First-principles data

The vacancy–H complex (v_B–H_i) in cubic boron nitride (charge -1, spin 1/2, about Cs symmetry, nucleus: B with 4 N at 1.52 to 1.58 Å, 1.52 Å from the atom with the most spin) was studied in PBEsol on HSE06 geometries, where its isotropic component of the boron-11 hyperfine interaction equals -11.8 MHz, its dipolar hyperfine coupling T of ¹¹B (A∥ = a_iso + 2T) equals 1.85 MHz, its ¹¹B quadrupolar coupling constant C_Q equals 0.47 MHz and its Voronoi spin population of the atom equals -0.003 electrons.